DFT results

BaIn₄Se₇ [Pmn2₁]
functional: strained cells' stresses (r²SCAN+rVV10)
AMSET input longitudinal modulus: 36 GPa

NaGaS2 [I-42d]
functional: strained cells' stresses (r²SCAN)
AMSET input longitudinal modulus: 56 GPa

CdInPS [R3m]
functional: strained cells' stresses (r²SCAN)
AMSET input longitudinal modulus: 98 GPa

InAl7As8 [F-43m]
functional: strained cells' stresses (r²SCAN)
AMSET input longitudinal modulus: 130 GPa

scheelite-type strontium tungsten oxide
functional: strained cells' stresses (r²SCAN)
AMSET input longitudinal modulus: 121 GPa

HgBeTe₂ [I4̄2d]
functional: strained cells' stresses (r²SCAN+rVV10)
AMSET input longitudinal modulus: 85 GPa

Ag₂GaBSe₄ [I4̄], temperature: 600, bands: hse06, carriers: holes, doping: 19
functional: strained cells' stresses (r²SCAN)
AMSET input longitudinal modulus: 86 GPa

KCuS [Pnma]
functional: strained cells' stresses (r²SCAN)
AMSET input longitudinal modulus: 26 GPa

GaAl4Sb5 [I-4], temperature: 900, bands: hse06, carriers: holes, doping: 19
functional: strained cells' stresses (r²SCAN+rVV10)
AMSET input longitudinal modulus: 101 GPa

Cu2BeSnS4 [I-4], temperature: 600, bands: hse06, carriers: holes, doping: 19
functional: strained cells' stresses (r²SCAN)
AMSET input longitudinal modulus: 133 GPa

Mg₂Ge₂As₃P [C2]
functional: strained cells' stresses (r²SCAN)
AMSET input longitudinal modulus: 104 GPa

Na₃TeF [Pm3̄m], temperature: 900, bands: hse06, carriers: electrons, doping: 19
functional: strained cells' stresses (r²SCAN+rVV10)
AMSET input longitudinal modulus: 68 GPa